Relaxed structures from a DFT study of Na on In's site in InAl3P4 (P-43m)

They can include metastable forms and reference structures, such as a clean host or a free molecule. Learned potentials proposed many of the starting structures, and made any amorphous part.

A periodic cell (Al18In5NaP24, charge +2), relaxed in HSE06 with forces of up to 0.10 eV/Å left:
48
Lattice="-5.5794 -5.5794 5.5794 -5.5794 5.5794 5.5794 -5.5794 0 -11.1589" pbc="T T T"
P -6.262 -0.707 -9.624
Al -8.156 0.106 -8.354
P -9.613 -1.436 -7.119
P -7.087 1.521 -6.837
Al -8.501 -2.919 -5.635
In -11.055 -0.018 -5.588
In -5.678 -0.101 -5.518
Al -8.363 2.813 -5.359
P -12.526 -1.498 -4.167
P -7.218 -1.576 -4.114
P -4.22 1.433 -4.124
P -9.757 1.474 -4.035
P -10.173 -4.584 -3.92
Al -13.79 0.017 -2.878
Al -2.848 -0.017 -2.857
Al -5.672 -2.834 -2.815
Al -5.613 2.796 -2.755
Al -11.237 -2.848 -2.677
Al -8.427 -0.021 -2.748
Al -11.045 2.987 -2.728
P -14.943 -1.716 -1.661
P -4.194 -1.445 -1.518
P -12.598 1.533 -1.512
P -7.097 -4.117 -1.427
P -9.758 -1.475 -1.438
P -7.057 1.437 -1.442
P -9.629 4.077 -1.227
Al -8.449 -2.815 0.01
In -11.196 0.022 -0.008
In -5.597 -0.001 -0.01
Al -8.314 2.714 0.128
P -7.083 -1.453 1.414
P -4.071 1.383 1.443
P -9.738 1.42 1.504
P -6.976 4.129 1.516
P -12.62 -1.371 1.551
Al -5.541 -2.675 2.705
Al -5.524 2.725 2.746
Al -8.396 -0.037 2.791
Al -14.023 -0.059 2.936
P -7.282 -3.849 3.877
P -9.741 -1.438 4.149
P -6.961 1.389 4.092
Al -8.583 2.551 5.26
Al -8.427 -2.733 5.626
In -11.197 0.022 5.575
P -9.66 1.473 7.036
Na -11.025 0.103 10.278

A periodic cell (Al18In5NaP24, charge +1, net moment 3 μB), relaxed in DD-RSH-CAM:
48
Lattice="-5.5794 -5.5794 5.5794 -5.5794 5.5794 5.5794 -5.5794 0 -11.1589" pbc="T T T"
Al -8.399 0.034 -8.338
P -9.707 -1.45 -7.027
P -7.027 1.458 -7.033
Al -8.342 -2.765 -5.603
In -5.565 0.002 -5.579
Al -8.347 2.783 -5.55
P -7.025 -1.448 -4.126
P -9.691 1.449 -4.127
P -9.612 -4.034 -4.047
P -12.75 3.977 -3.983
Al -11.179 -2.768 -2.784
Al -8.355 0.002 -2.795
Al -2.803 -0.02 -2.819
Al -11.102 2.765 -2.761
P -7.031 -4.109 -1.465
P -9.687 -1.455 -1.472
P -4.128 -1.452 -1.467
P -12.604 1.457 -1.456
P -7.029 1.459 -1.462
P -9.687 4.131 -1.45
Al -8.361 -2.784 -0.01
In -11.14 -0.007 -0.001
In -5.582 0.003 -0.012
Na -0.061 -0.029 0.034
Al -8.363 2.781 -0.006
P -9.694 -4.108 1.445
P -9.697 1.458 1.449
P -7.037 4.13 1.435
P -12.597 -1.452 1.456
P -7.037 -1.45 1.453
P -4.128 1.462 1.456
Al -11.151 -2.794 2.787
Al -5.55 -2.764 2.767
Al -13.926 -0.018 2.796
Al -8.369 0.003 2.781
Al -11.155 2.789 2.775
Al -5.617 2.788 2.771
P -7.131 -4.018 4.021
P -9.7 -1.452 4.108
P -7.035 1.449 4.117
Al -8.398 2.763 5.534
Al -8.39 -2.759 5.601
In -11.164 -0.003 5.559
In -5.581 0.012 5.582
P -7.035 -1.444 7.033
P -9.711 1.45 7.027
Al -8.352 0.029 8.354
P -9.614 -1.541 9.616

A periodic cell (Al18In5NaP24, net moment 2 μB), relaxed in DD-RSH-CAM:
48
Lattice="-5.5794 -5.5794 5.5794 -5.5794 5.5794 5.5794 -5.5794 0 -11.1589" pbc="T T T"
P -9.705 -1.46 -7.03
P -7.058 1.43 -7.031
Al -8.318 -2.775 -5.633
In -11.152 0.006 -5.585
In -5.568 -0.006 -5.61
Al -8.411 2.809 -5.622
P -7.019 -1.456 -4.13
P -9.702 1.462 -4.132
P -9.522 -3.968 -3.942
Al -2.828 -0.073 -2.833
Al -13.961 -0.047 -2.771
Al -8.379 0 -2.813
Al -11.195 2.807 -2.838
Al -5.585 2.771 -2.791
Al -11.217 -2.775 -2.749
P -7.027 -4.135 -1.45
P -9.7 -1.458 -1.455
P -12.602 1.434 -1.48
P -7.041 1.435 -1.464
P -9.708 4.083 -1.458
P -4.125 -1.491 -1.448
Al -8.367 -2.8 -0.005
In -11.171 -0.005 0.006
In -5.568 -0.005 -0.017
Al -8.368 2.765 0
P -9.706 -4.131 1.445
P -12.613 -1.49 1.443
P -1.443 -1.421 1.44
P -7.024 4.091 1.448
P -7.038 -1.459 1.451
P -9.7 1.434 1.458
P -4.138 1.431 1.473
Al -5.523 -2.777 2.745
Al -13.909 -0.072 2.828
Al -8.356 0.004 2.806
Al -2.774 -0.048 2.764
Al -11.154 2.772 2.785
Al -5.546 2.808 2.83
P -7.217 -3.969 3.943
P -9.712 -1.46 4.117
P -7.03 1.461 4.13
Na -5.575 -5.374 5.574
Al -8.419 -2.773 5.631
In -11.157 -0.006 5.598
Al -8.324 2.809 5.618
P -7.025 -1.455 7.019
P -9.677 1.433 7.029
P -9.712 -1.424 9.71

A periodic cell (Al18In5NaP24, charge -1, net moment 1 μB), relaxed in DD-RSH-CAM with forces of up to 0.15 eV/Å left:
48
Lattice="-5.5794 -5.5794 5.5794 -5.5794 5.5794 5.5794 -5.5794 0 -11.1589" pbc="T T T"
P -7.047 1.458 -7.071
In -5.577 0.008 -5.608
Al -8.399 -2.791 -5.535
Al -8.334 2.756 -5.541
P -9.685 -4.128 -4.122
P -12.609 -1.469 -4.123
P -7.022 -1.436 -4.127
P -9.726 1.476 -4.104
Al -11.118 -2.814 -2.819
Al -5.586 -2.772 -2.773
Al -8.374 0.009 -2.799
Al -13.898 0.06 -2.823
Al -2.786 0.06 -2.775
Al -11.219 2.821 -2.792
P -4.098 -1.456 -1.466
P -9.704 -1.44 -1.452
P -7.044 1.471 -1.468
P -9.7 4.118 -1.475
P -7.03 -4.11 -1.429
P -12.611 1.465 -1.41
Al -8.371 -2.767 0.008
In -11.16 -0.007 0.024
In -5.567 0.008 -0.024
Al -8.384 2.796 -0.005
P -9.719 -4.113 1.435
P -7.032 -1.422 1.445
P -4.107 1.465 1.447
P -1.473 -1.459 1.47
P -12.636 -1.445 1.491
P -9.703 1.469 1.475
P -7.074 4.126 1.465
Al -11.156 -2.779 2.785
Al -5.627 -2.792 2.817
Al -8.373 0.006 2.802
Al -2.789 -0.042 2.77
Al -13.972 0.059 2.794
Al -5.625 2.759 2.753
P -7.038 -4.125 4.106
P -4.137 -1.461 4.131
P -9.715 -1.449 4.133
P -7.062 1.478 4.142
Al -8.335 -2.809 5.537
Na -5.495 5.478 5.489
In -11.169 -0.003 5.6
In -5.58 0.003 5.573
Al -8.37 2.82 5.639
P -9.732 1.464 7.052
P -9.521 -1.615 9.519

A periodic cell (Al18In5NaP24, charge -2), relaxed in DD-RSH-CAM:
48
Lattice="-5.5794 -5.5794 5.5794 -5.5794 5.5794 5.5794 -5.5794 0 -11.1589" pbc="T T T"
P -7.029 1.439 -7.064
In -5.565 0.004 -5.621
Al -8.382 2.79 -5.636
Al -8.386 -2.799 -5.544
P -9.665 -4.077 -4.085
P -7.01 -1.431 -4.134
P -9.701 1.468 -4.127
P -12.636 4.08 -4.099
Al -11.126 -2.799 -2.809
Al -5.58 -2.774 -2.78
Al -13.963 -0.05 -2.767
Al -8.374 0.007 -2.803
Al -2.767 0.05 -2.781
Al -11.21 2.785 -2.802
P -4.088 -1.468 -1.472
P -7.034 1.465 -1.471
P -9.691 4.104 -1.481
P -7.025 -4.119 -1.435
P -9.711 -1.426 -1.44
P -12.627 1.439 -1.433
Al -8.368 -2.767 -0.002
In -11.178 0.001 0.026
In -5.552 0.001 -0.036
Al -8.369 2.798 -0.003
P -9.712 -4.12 1.43
P -7.023 -1.423 1.431
P -4.109 1.44 1.427
P -12.644 -1.464 1.464
P -9.701 1.465 1.468
P -7.046 4.107 1.474
Al -11.159 -2.775 2.773
Al -5.61 -2.796 2.803
Al -2.774 -0.051 2.759
Al -13.968 0.049 2.776
Al -8.361 0.005 2.798
Al -5.526 2.788 2.795
P -7.068 -4.078 4.08
P -4.127 -1.458 4.128
P -9.725 -1.434 4.127
P -7.035 1.471 4.12
P -4.097 4.08 4.092
Al -8.348 -2.799 5.538
Na -5.575 -5.564 5.576
In -11.17 0.002 5.612
In -5.579 -0.006 5.574
Al -8.354 2.789 5.632
P -7.028 -1.458 7.026
P -9.711 1.439 7.058

A periodic cell (Al18In5NaP24, charge +2), relaxed in DD-RSH-CAM with forces of up to 0.13 eV/Å left:
48
Lattice="-5.5794 -5.5794 5.5794 -5.5794 5.5794 5.5794 -5.5794 0 -11.1589" pbc="T T T"
P -6.266 -0.712 -9.632
Al -8.154 0.107 -8.356
P -9.608 -1.437 -7.124
P -7.093 1.527 -6.837
Al -8.504 -2.921 -5.637
In -11.053 -0.019 -5.588
In -5.68 -0.101 -5.519
Al -8.366 2.817 -5.356
P -12.529 -1.499 -4.164
P -7.224 -1.579 -4.113
P -4.218 1.433 -4.122
P -9.757 1.476 -4.032
P -10.174 -4.585 -3.923
Al -13.791 0.017 -2.877
Al -2.845 -0.017 -2.855
Al -5.673 -2.834 -2.817
Al -5.613 2.796 -2.755
Al -11.239 -2.851 -2.678
Al -8.428 -0.022 -2.748
Al -11.045 2.99 -2.729
P -14.946 -1.712 -1.657
P -4.193 -1.447 -1.521
P -12.6 1.537 -1.516
P -7.1 -4.116 -1.43
P -9.756 -1.48 -1.442
P -7.059 1.438 -1.444
P -9.625 4.074 -1.228
Al -8.449 -2.816 0.01
In -11.196 0.022 -0.011
In -5.597 -0.002 -0.008
Al -8.313 2.713 0.129
P -7.086 -1.457 1.418
P -4.07 1.386 1.448
P -9.737 1.42 1.506
P -6.977 4.127 1.518
P -12.621 -1.371 1.554
Al -5.54 -2.677 2.707
Al -5.523 2.728 2.75
Al -8.396 -0.038 2.792
Al -14.025 -0.058 2.936
P -7.279 -3.85 3.878
P -9.737 -1.442 4.149
P -6.962 1.39 4.09
Al -8.578 2.556 5.261
Al -8.425 -2.735 5.628
In -11.196 0.024 5.575
P -9.655 1.478 7.037
Na -11.026 0.105 10.279
